Computed values

compound & space group & case & functional & remark & result \\
\hline
Co3Pd & No. 59 & - & r²SCAN & - & polycrystalline longitudinal elastic wave velocity v_l 5.613 km/s; transverse acoustic velocity v_T in polycrystalline form 2.832 km/s; θ_D from elastic constants 414.2 K \\
platinum & No. 166 & (0001) in-plane biaxial strain of +1% & GGA-PBEsol & - & mean density of states in a window of roughly ±0.2 eV centred on E_F 1.911 states/eV per atom; ⟨v_F⟩ 3.296 10⁵ m/s; energy relative to the unstrained structure 3.909 meV per atom; mean in-plane normal stress in the tension-positive convention 3.409 GPa \\
Pt2NiSn & P4/mmm & - & GAM & without LO-TO splitting & highest Γ-point phonon frequency 209 cm-1 \\
CaCo2Sn7 & No. 139 & - & r²SCAN & - & calculated E_g 0.00 eV \\
tungsten diarsenide & No. 12 & - & PET-MAD-S 1.6 (machine-learned potential) & - & volume per atom 17.1 Å^3/atom \\
In2SeS & Cm & - & r²SCAN+D3(BJ) & - & ΔE_f -0.69 eV/atom \\
Pu2Pd2In & P4/mbm & - & PET-OMat-S (machine-learned potential) & not the ground state & volume per atom 22.8 Å^3/atom \\
Al2CSr4 & No. 141 & keeping the Sr4In2C lattice & r²SCAN & - & mean density of states in a window of roughly ±0.4 eV centred on E_F 0.857 states/eV per atom \\